DFT (PBEsol) predicts that CsTmO2 (space group R-3m) (on the lattice of RbTmO2) has a bulk elastic modulus of 121 GPa. PET-MAD-S 1.6 (machine-learned potential) gives tetragonal ordered Ge₀.₅Sn₀.₅TaC (space group I4̄m2) (remark: doubtful: it relaxed to a cell whose proportions differ from the given one's by over 8%) a softest optical mode frequency at q = 0 (negative if unstable) of 19.48 cm-1. DFT (r2SCAN) predicts that orthorhombic Ag₄MgTi (space group Cmmm) has a calculated Eg of 0.0 eV. DFT (r2SCAN) predicts that tetragonal CaCu₆Ga₂ (space group P4/mmm) has a D(E) averaged from about 0.2 eV below to about 0.2 eV above EF of 0.339 states/eV per atom. DFT-LDA predicts that hexagonal calcium nitride (Ca₃N₂) (space group P6₃/mmc) (remark: doubtful: it includes the strain energy of another functional's geometry) has an E_f of -1.0 eV per atom. Experiment gives Ca3N2 (Ia-3) a formation enthalpy of -431.8 kJ/mol. r²SCAN+rVV10 predicts that tetragonal Al₅Ru₂Ta (space group I4/mmm) has a V/N of 15 A^3/atom. DFT (r2SCAN) predicts that triclinic Ga₂In₂Sn₃ (space group P1̄) has a D(E) averaged from about 0.2 eV below to about 0.2 eV above EF of 0.383 states/eV per atom. MACE-MPA-0 (machine-learned potential) gives monoclinic S₄Sn₃Te₄Zr (space group C2) an E_f of -0.5 eV per atom. DFT (r2SCAN) predicts that double perovskite Cl₆Cs₂NaYb (+2.4% (001) biaxial strain) (remark: doubtful: two programs disagree under PBEsol) has an E(ε) − E(0) of 4.275 meV per atom. PBEsol+SOC gives tetragonal CoGeLa (space group P4/nmm) (-1.5% (001) biaxial strain) a net magnetic moment μ of 0.1 μB per atom. DFT (r2SCAN) gives trigonal ordered Na₀.₅Li₀.₅NbTe₂ (space group P3̄m1) a harmonic average of the effective mass of holes over crystal directions of 0.815 m0, a modulus of rigidity (Hill average) of 33.87 GPa, an E_VRH of 83.65 GPa, an elastic stiffness coefficient c11 of 107.0 GPa and an elastic stiffness coefficient c12 of 29.95 GPa. RS-DDH gives orthorhombic C₂H₆Cl₅TaTe (space group Cmc2₁) (at a pressure of 4 GPa) a calculated smallest valence-to-conduction band gap at the same k-point of 3.159 eV. DFT (r2SCAN) gives trigonal Hg₂MgTe₃ (space group P3̄m1) a D(E) averaged from about 0.2 eV below to about 0.2 eV above EF of 0.550 states/eV per atom. hybrid DFT (HSE06) predicts that NiAgIr6 (space group P4/mmm) (on the lattice of PtAgIr6) has an aggregate shear-wave velocity VS of 2.415 km s⁻¹ and a Debye temperature from elastic wave velocities of 330.3 K. hybrid DFT (HSE06) gives rhombohedral C₅HfNb₂Si₂ (space group R3m) (remark: doubtful: it includes the strain energy of another functional's geometry) an E_f of 0.0 eV per atom. DFT (r2SCAN) predicts that cubic Ba₂IrO₆Sr (space group Fm3̄m) has a lattice parameter a of 8.592 Å, a density of 6.813 g/cc and an average nearest-neighbour interatomic distance of 2.197 Å. DFT (r2SCAN) predicts that zinc-blende Si₀.₅Sn₀.₅ has an E_f of 0.2 eV per atom. optB88-vdW predicts that orthorhombic Al₅CuFeLa (space group Imm2) has an E_f of -0.4 eV per atom. r²SCAN+D3(BJ) predicts that monoclinic C₉H₄IN₃S₂ (space group P2₁/c) has an E_f of 0.1 eV per atom. LAK gives monoclinic Ge₂NaS₄Y (space group P2/m) a harmonic average of the effective mass of holes over crystal directions of 0.545 m0. DFT (r2SCAN) gives ScO2 (space group I41/amd) a V/N of 14 A^3/atom. DFT (r2SCAN) predicts that trigonal ordered Sn₀.₃₇₅Ge₀.₂₅Si₀.₃₇₅ (space group P3m1) (at a pressure of 2 GPa) has a relative volume variation of -2.990 %. hybrid DFT (HSE06) predicts that orthorhombic CaN₂Zr (space group Imma) (remark: doubtful: it includes the strain energy of another functional's geometry) has an E_f of -1.5 eV per atom. DFT-LDA gives K2CaCl4 (space group I4/mmm) (on the lattice of K2CaBr4) a calculated Eg of 4.0 eV. hybrid DFT (HSE06) predicts that monoclinic CaHg₂MgS₇Zn₃ (space group Cm) (at a pressure of 0.5 GPa) has a V/N of 23 A^3/atom. SevenNet-l3i5 (machine-learned potential) gives V6NiPd (space group Pm-3) a V/N of 13 A^3/atom. DFT (r2SCAN) gives CsRbNaYCl6 (space group F-43m) (-0.8% biaxial strain in the (001) plane) an electron band mass of 1.46 m0. PBEsol+DMFT gives CaNi2As2 (space group P4/nmm) a largest screened d-shell local moment in the paramagnetic phase of 0.104 μ_B, a max. instantaneous d moment of 0.981 μ_B and a ratio of the quasiparticle effective mass to the band mass of 1.306. DFT (r2SCAN) gives L12 Rh₃V (+0.8% (111) biaxial strain) a lattice parameter a of 3.794 Å, a density of 10.94 g/cc, an average nearest-neighbour interatomic distance of 2.672 Å, a shortest V nearest-neighbour distance of 2.672 Å, a longest center-to-vertex distance in the V coordination polyhedron of 2.693 Å and a strain perpendicular to the (111) plane of -0.395 %. In the lab, unstrained Rh3V (L1_2, Pm-3m) shows a = 3.795 Å. PBEsol+DMFT predicts that tetragonal Fe₈Ge₄Li₃Zn (space group I4/mmm) has a largest screened d-shell local moment in the paramagnetic phase of 1.340 μ_B, a max. instantaneous d moment of 2.079 μ_B and a ratio of the quasiparticle effective mass to the band mass of 3.315. PET-OMat-S (machine-learned potential) predicts that orthorhombic FeMn (space group Cmmm) (+2.4% (010) biaxial strain) has a V/N of 11 A^3/atom. mBJ gives NaBiTi2O6 (space group R3) (-2.4% biaxial strain in the (0001) plane) an electron band mass of 1.55 m0.